Simulation summary

(001)-oriented CaLaAgSe3 surface (P2_1/m), 17.9 Å slab | LDA | CBM depth below vacuum 4.4 eV
ScOBr (scandium oxide bromide) (Pmmn), nanosheet, 1L nanosheet | r2SCAN+D3(BJ)-ATM | CBM depth below vacuum 3.9 eV
(010)-oriented Mg2Cd2S3Se surface (Cm), 10.3 Å slab | r2SCAN+D3(BJ)-ATM | CBM depth below vacuum 3.6 eV
BaLa2SnO6 (P21/c), (001) surface, 17.4 Å film | HISS | CBM depth below vacuum 0.8 eV